Computed values

Formula; Symmetry; System; Theory; Computed E_g [eV]
vanadium rhenium selenide (VReSe4); P-6m2; under 6 GPa; LDA; 0.00